Computed values

r2SCAN gives KNa2BP2 (space group I4/mmm) a net spin moment of 0.00 μ_B/atom.
r2SCAN predicts that TlAgCuF5 (space group C2/c) has a net spin moment of 0.00 μ_B/atom.
r2SCAN predicts that SrNi2Ge2 (space group I4/mmm) has a net spin moment of 0.00 μ_B/atom.
r2SCAN predicts that Li3In2 (space group R-3m) has a net spin moment of 0.00 μ_B/atom.
r2SCAN+rVV10 gives Li2FeCl4 (space group Cmmm) a net spin moment of 0.00 μ_B/atom.
r2SCAN+rVV10 gives LiEuAs (space group P-6m2) a net spin moment of 2.33 μ_B/atom.
r2SCAN predicts that SrMg5N4 (space group R3m) has a net spin moment of 0.00 μ_B/atom.
PBE gives LiTaSiO5 (space group Cc) a net spin moment of 0.00 μ_B/atom.
r2SCAN predicts that Ba2In (space group Pnma) (remark: the magnetic order is undecided) has a net spin moment of 0.17 μ_B/atom.
r2SCAN predicts that Fe2Co2Ir3Pd (space group R3m) has a net spin moment of 1.78 μ_B/atom.
r2SCAN+rVV10 predicts that ZnFe2O2F4 (space group C2/m) has a net spin moment of 0.56 μ_B/atom.
r2SCAN+rVV10 predicts that AgBO2 (space group P21/c) has a net spin moment of 0.00 μ_B/atom.
r2SCAN+D4 gives orthorhombic Bi2S3 a net spin moment of 0.00 μ_B/atom.
PBE gives YIrB (space group P42/mmc) a net spin moment of 0.00 μ_B/atom.
r2SCAN+U gives KNaCr2O4 (space group R-3m) a net spin moment of 0.00 μ_B/atom.
r2SCAN+rVV10 gives Li3Tl3Gd2F12 (space group P1) (remark: the magnetic order is undecided) a net spin moment of 0.70 μ_B/atom.
PBE gives La5Ir2 (space group C2/c) a net spin moment of 0.00 μ_B/atom.
PBE predicts that K2NiF4-type Sr2ZrO4 has a net spin moment of 0.00 μ_B/atom.
r2SCAN predicts that NbSiO4 (space group I41/amd) has a net spin moment of 0.00 μ_B/atom.
PBE predicts that CoAl2Si (space group P42/mnm) has a net spin moment of 0.00 μ_B/atom.
r2SCAN+rVV10 predicts that NiIBr (space group Pnma) has a net spin moment of 0.00 μ_B/atom.
HSEsol gives SrMgZnN2 (space group Pnma) a net spin moment of 0.00 μ_B/atom.
r2SCAN gives LuCo4P3 (space group P4/mmm) (remark: the magnetic order is undecided) a net spin moment of 0.04 μ_B/atom.
r2SCAN+rVV10 predicts that LiSrAs (space group P63/mmc) has a net spin moment of 0.00 μ_B/atom.